Computed values

DFT (r2SCAN) run on antiperovskite Sc3InC(1 0 0) surface in #221, terminated by ScIn over Sc2C and, on the other side, terminated by Sc2C over ScIn finished: mean surface energy = 1.58 J/m², mean tensile surface stress averaged over directions = 0.9 N/m
hybrid DFT (HSE06) run on BaSbO2Cl(1 1 0) surface in #63, terminated by Ba over Cl, from the bulk band edges finished: ionization energy = 4.31 eV
hybrid DFT (HSE06) run on α-SnO in #129, hydrogen interstitial defect (H_i) (remark: shallow levels aren't counted) finished: only stable charge = 1 e
DFT (r2SCAN) run on La3MoN5(1 1 2) surface in #140, terminated by half a layer of La4N2 over 2 N finished: surface energy = 1.01 J/m2
DFT (r2SCAN) run on Nb3S5(1 0 -1) surface in #1, terminated by 5 S over 5 Nb, 5 S and Nb finished: work function = 6.14 eV
DFT (r2SCAN) run on MnCoRhGa(1 1 1) surface in #216, terminated by half a layer of Co over Mn and, on the other side, terminated by half a layer of Co over Ga finished: mean surface energy = 2.10 J/m², mean tensile surface stress averaged over directions = 1.5 N/m
r2SCAN with HSE06 band edges run on Ru3Al2Si3 in P-1, N on Si's site, site 2i at 0.27 0.03 0.52, in the growth that favours it most (remark: further charges may be stable) finished: formation energy with Fermi level in mid gap = 4.54 eV
r2SCAN+rVV10 with HSE06 band edges run on tetragonal Al2BiSb in I-42d, #122, Bi-on-Al antisite defect (remark: further charges may be stable) finished: unpaired electrons (charge +1) = 1, unpaired electrons (charge 0) = 0.00
hybrid DFT (HSE06) run on Cu2ZnSnSeS3(1 1 -1) surface in #1, terminated by Se over CuZn, from the bulk band edges finished: electron affinity = 5.11 eV
hybrid DFT (HSE06) run on zinc-blende BN, interstitial phosphorus (P_i) diffusion, charge state -1 (remark: The r2SCAN search in the smaller supercell gave a path whose top lies 0.3 eV above this path's highest saddle in that same cell) finished: migration barrier (in all three dimensions) = 5.74 eV
r2SCAN with HSE06 band edges run on AlVO4 in C2/m, Cl on O's site, site 4i at 0.14 0 0.01 (remark: further charges may be stable) finished: transition level above valence band (+1/0) = 2.56 eV, transition level below conduction band (+1/0) = 1.31 eV
hybrid DFT (HSE06) run on Zr3SiO8(1 0 1) surface in #121, terminated by O over Zr and O, from the bulk band edges finished: electron affinity = 1.52 eV
DFT (r2SCAN) run on Hf3O3N2 in #8 finished: energy above hull = 20 meV/atom, cohesive energy = 7.62 eV/atom, density = 9.12 g/cm³, formation energy with spin-orbit coupling = -2.964 eV/atom
r2SCAN with HSE06 band edges run on chalcopyrite ZnSiP2 in #122, antisite phosphorus on the zinc sublattice (PZn) finished: unpaired electrons (charge +3) = 0.00, unpaired electrons (charge +2) = 1, unpaired electrons (charge +1) = 0.00, unpaired electrons (charge 0) = 1, unpaired electrons (charge -1) = 0.00
DFT (r2SCAN) run on filled skutterudite Co4SnSb12(1 1 0) surface, terminated by 2 Sb over Co2Sb2 finished: work function = 4.68 eV
r2SCAN+rVV10 with HSE06 band edges run on α-Bi2O2(SeO3), substitutional nitrogen on the oxygen site (NO), site 8d at 0.42 0.15 0.17, in the growth that favours it most finished: formation energy with Fermi level in mid gap = 3.05 eV